DFT results

Si2H6 on the bare Ta-terminated θ-TaN(0001) surface, molecular adsorption, coverage 1.12 nm⁻² by rev-vdW-DF2 (remark: partly dissociated, with a bond stretched by over 18%; the surface is metastable, as it has a lower form; at best metastable, as a reacted form is lower in r2SCAN+rVV10) => minimum Si-Ta distance between adsorbate Si and surface Ta 2.57 Å
SiH3(NiPr2) adsorbate on the clean (110) surface of tantalum, molecular adsorption, coverage 0.81 nm⁻² by rev-vdW-DF2 (remark: at best metastable, as a reacted form is lower in r2SCAN+rVV10) => minimum Si-Ta distance between adsorbate Si and surface Ta 2.63 Å